With DFT (PBE), we obtain for LiGaAsCl (space group I212121) (at 1.5 GPa) (remark: without LO-TO splitting) an ω_max(Γ) of 351 cm-1.

Calculations on PbZn2SeTe2 (space group Cm) with SevenNet-0 (machine-learned potential) (remark: without LO-TO splitting) yield an ω_max(Γ) of 176 cm-1.

With PET-OMat-S (machine-learned potential), we obtain for HfSn3S8 (space group I-42m) (remark: without LO-TO splitting) an ω_max(Γ) of 368 cm-1.

Calculations on KLiTe (space group P4/nmm) (+2% biaxial strain in the (001) plane) with DFT (PBE) (remark: without LO-TO splitting) yield an ω_max(Γ) of 315 cm-1.

With DFT (PBEsol), we obtain for MgSiNSb (space group P3m1) (-2% uniaxial strain along [0001]) (remark: without LO-TO splitting) an ω_max(Γ) of 873 cm-1.

With DFT (PBE), we obtain for TiGeO4 (space group P21/c) (remark: without LO-TO splitting) an ω_max(Γ) of 768 cm-1.

Calculations on In2GaPSb2 (space group I-4m2) with optB86b-vdW (remark: without LO-TO splitting) yield an ω_max(Γ) of 278 cm-1.

Calculations on PbCdS2 (space group R-3m) with DFT (PBEsol) (remark: without LO-TO splitting) yield an ω_max(Γ) of 251 cm-1.

With MACE-MPA-0 (machine-learned potential), we obtain for CuCo3PtNi3 (space group P-4m2) (remark: without LO-TO splitting) an ω_max(Γ) of 246 cm-1.

Calculations on AuMn2CoO4 (space group Pmmm) with MACE-MPA-0 (machine-learned potential) (remark: without LO-TO splitting) yield an ω_max(Γ) of 480 cm-1.

Calculations on WMoS2Se2 (space group P-6m2) (+1.2% biaxial strain in the (0001) plane) with MACE-MPA-0+D3(BJ) (machine-learned potential) (remark: without LO-TO splitting) yield an ω_max(Γ) of 454 cm-1.

With MACE-MPA-0 (machine-learned potential), we obtain for Pb2TiSnO6 (space group Pmm2) (remark: without LO-TO splitting) an ω_max(Γ) of 681 cm-1.

With DFT (PBEsol), we obtain for GaBSb2 (space group R3m) (remark: without LO-TO splitting) an ω_max(Γ) of 549 cm-1.

With PET-MAD-S 1.6 (machine-learned potential), we obtain for BaSrMg4Sb4 (space group P-3m1) (remark: without LO-TO splitting) an ω_max(Γ) of 260 cm-1.

With PBEsol+D3, we obtain for CdHgSe2 (space group Pmn21) (remark: doubtful: this method may have relaxed the cell to another structure than the given one; without LO-TO splitting) an ω_max(Γ) of 221 cm-1.

Calculations on L10 NiCu (space group P4/mmm) with DFT (PBEsol) (remark: without LO-TO splitting) yield an ω_max(Γ) of 289 cm-1.